Calculated properties

DFT-HSE06 predicts that Na2BaSiTe4 (I-42m) has a calculated Eg (direct) of 1.27 eV.

DFT-HSE06 gives YTiO3Br (C2/m) a calculated Eg (direct) of 4.38 eV.

DFT-HSE06 gives Ba2H3Br (P-3m1) a calculated Eg (direct) of 3.43 eV.

DFT-HSE06 gives LaCuTe2 (P21/c) a calculated Eg (direct) of 1.27 eV.